{"compound": "Ba2Pd3AuSn4", "space_group": "P-4m2", "system": "neutral Pd interstitial, 30-atom cell, from the pure elements", "method": "DFT-HSE06", "remark": "doubtful: it includes the strain energy of another functional's geometry", "formation energy [eV]": -0.07}
{"compound": "Bi₂Si₃O₉", "space_group": "P6₃/m, #176", "system": "substitutional Se on the Bi site (SeBi), 1 out of 4", "method": "HSE06+SOC", "theoretical widest gap near the Fermi level [eV]": 3.107, "theoretical gap between filled and empty levels [eV]": 1.356, "net spin moment of the cell [μB]": 0.982, "largest spin moment on one atom [μB]": 0.468, "largest orbital moment on one atom, in size [μB]": 0.403}
{"compound": "ZrSb (zirconium antimonide)", "space_group": "Cmcm, #63", "system": "neutral vacancy on the Zr sublattice (VZr) (10-fold site), Sb-rich limit, 36-atom supercell", "method": "SOGGA", "remark": "doubtful: it includes the strain energy of another functional's geometry", "formation energy [eV]": 1.85}
{"compound": "BaMgSiS₄", "space_group": "P2₁/m, #11", "system": "neutral vacancy on the Mg sublattice (VMg), 28-site supercell", "method": "DFT-r2SCAN", "theoretical widest gap near the Fermi level [eV]": 2.385, "theoretical gap between filled and empty levels [eV]": 2.385}
{"compound": "VNiGe", "space_group": "P21/m", "system": "(001) surface, 6.7 Å film", "method": "DFT-HSE06", "theoretical band gap [eV]": 0.00}
{"compound": "LaPdAuGe₂ (lanthanum palladium gold germanide)", "space_group": "P4/nmm, #129", "method": "BLYP", "remark": "doubtful: it includes the strain energy of another functional's geometry", "formation energy [eV/atom]": -0.63}
{"compound": "Ga₂Al₄N₃P₃", "space_group": "P3m1, #156", "system": "neutral vacancy on the Ga sublattice (VGa) (3-fold site), supercell size: 48 atoms, reference: pure elements", "method": "DFT-PBEsol", "remark": "doubtful", "formation energy [eV]": 4.50}
{"compound": "BaAgP (barium silver phosphide)", "space_group": "P6₃/mmc, #194", "system": "(11-20)-oriented surface, 8.9 Å thick film", "method": "DFT-r2SCAN", "ionization potential [eV]": 3.30}
{"compound": "CaRuAsF(100)", "space_group": "P4/nmm, #129", "system": "6.0 Å thick film", "method": "rev-vdW-DF2", "theoretical band gap [eV]": 0.00}
{"compound": "Sr₂Ag₂In intermetallic", "space_group": "C2/c, #15", "system": "(100)-oriented surface, 10.3 Å thick film", "method": "DFT (LDA)", "density of states within about 0.2 eV of the Fermi level [states/eV per atom]": 0.635}
{"compound": "HfAg₄Zn₅ intermetallic", "space_group": "P4/mmm, #123", "system": "(110)-oriented surface, 8.7 Å thick film", "method": "DFT-HSE06", "remark": "doubtful", "density of states within about 0.2 eV of the Fermi level [states/eV per atom]": 0.379}
{"compound": "Y2Cu4GaAl3", "space_group": "P-4m2", "system": "Si substituting for Ga, 1 in 4", "method": "DFT-HSE06", "density of states within about 0.4 eV of the Fermi level [states/eV per atom]": 0.388}
{"compound": "Mn₃WO₆ (manganese tungsten oxide)", "space_group": "R3, #146", "system": "substitutional Fe on the Mn site (FeMn) (site 2 of 3), 1 out of 12", "method": "DFT-PBEsol", "net spin moment of the cell [μB]": 19, "largest spin moment on one atom [μB]": 3.965}
{"compound": "FeCoNi4S8", "space_group": "I-4m2", "system": "neutral Co interstitial, 28-atom cell", "method": "DFT-PBEsol", "density of states within about 0.4 eV of the Fermi level [states/eV per atom]": 0.512}
{"compound": "PdGa3Sn", "space_group": "P21/m", "system": "(010) surface, 7.8 Å film", "method": "DFT-PBEsol", "theoretical band gap [eV]": 0.00}
{"compound": "In₂Cu₂Hf₃Se₈ (indium copper hafnium selenide)", "space_group": "P-1, #2", "method": "DFT-HSE06", "theoretical widest gap near the Fermi level [eV]": 0.928, "theoretical gap between filled and empty levels [eV]": 0.928}
{"compound": "Cd₅HgS₃Se₃", "space_group": "Cm, #8", "method": "DFT (LDA)", "remark": "doubtful: the gap is so narrow that the bands may be inverted", "electron effective mass [m_e]": 0.04}
{"compound": "Mg₂Hg₂Zn₃S₇ (magnesium mercury zinc sulfide)", "space_group": "Cm, #8", "method": "DFT-r2SCAN", "hole mass (harmonic mean over directions) [m_e]": 0.492}
{"compound": "CaPdO₃ (calcium palladium oxide)", "space_group": "P6₃22, #182", "system": "neutral interstitial Ca (Caᵢ), 30-site supercell", "method": "TASK", "net spin moment of the cell [μB]": 2, "largest spin moment on one atom [μB]": 0.380}
{"compound": "D022 VAl₃", "space_group": "I4/mmm, #139", "system": "substitutional Mn on the Al site (Mn(Al)) (site 2 of 2), 1 out of 27", "method": "DFT-PBEsol", "substitution energy [eV]": 0.84}
{"compound": "Cd₃SnSe₄ (cadmium tin selenide)", "space_group": "I-42m, #121", "system": "(100)-oriented surface, 12.5 Å thick film", "method": "AM05", "electron affinity [eV]": 4.61}
{"compound": "CoAg₃Zn₄ intermetallic", "space_group": "P4/mmm, #123", "system": "(110)-oriented surface, 6.0 Å thick film", "method": "DFT-HSE06", "theoretical band gap [eV]": 0.00}
{"compound": "SrAu₂P (strontium gold phosphide)", "space_group": "I-4m2, #119", "system": "(100)-oriented surface, 8.7 Å thick film", "method": "DFT-r2SCAN", "surface energy [J/m2]": 0.79}
{"compound": "epsilon-InSe", "space_group": "P-6m2, #187", "system": "substitutional Mn on the In site (MnIn) (site 1 of 2), 1 out of 16", "method": "PET-OMat-S+D3(BJ) (machine-learned potential)", "substitution energy [eV]": 0.87}